Within r2SCAN, NaAg4Ga2 (space group I4/mmm) is found to have a maximum zone-center phonon frequency without the nonanalytic correction of 209 cm^-1, a minimum optical vibrational frequency of 40 cm^-1 and a frequency of Na vibrating in phase with its periodic images of 159.5 cm^-1.

Within Boltzmann equation in r2SCAN, with Zr's mass set to 47.9, ordered Zr₀.₅Ti₁.₅InN (space group P3m1) (temperature: 300, mass of: Zr, mass: 47.9) (remark: without scattering by electrons; metallic, and in good metals electrons carry most of the heat; the lattice part leaves out scattering by electrons, so may be too high) is found to have a phonon thermal conductivity along the b axis at T = 300 K from r²SCAN Boltzmann transport calculations with the mass of one atomic species modified of 19.95 W/m-K and a r²SCAN Boltzmann transport lattice thermal conductivity κ_lat along c at 300 K with an artificial mass for one element of 7.82 W/m-K.

Ca₂OS (space group Pmmn) (temperature: 300, mass of: Ca, mass: 24.3) was studied in Boltzmann equation in r2SCAN, with Ca's mass set to 24.3, where its κ_l,avg (300 K, BTE, r2SCAN, mass of one element modified) equals 8.89 W/m-K, its r2SCAN Boltzmann-transport lattice thermal conductivity κ_l along the best-conducting direction at 300 K after mass substitution on one element equals 11.72 W/m-K, its smallest principal component of the lattice thermal conductivity tensor at 300 K from the Boltzmann transport equation with r²SCAN and a modified mass for one element equals 5.99 W/m-K, its ratio of maximum to minimum directional lattice thermal conductivity at 300 K from the Boltzmann transport equation with r2SCAN and an altered atomic mass for one element equals 1.96, its mean phonon thermal conductivity of the isotopically pure crystal at 300 K from the Boltzmann transport equation in r2SCAN, with the mass of one element altered equals 9.04 W/m-K and its r²SCAN BTE mode-averaged phonon linewidth normalized by frequency at 300 K with mass substitution on one element equals 1.36 %.

YIrGe (space group Pnma) was studied in r2SCAN, where its formation energy per atom equals -0.99 eV per atom.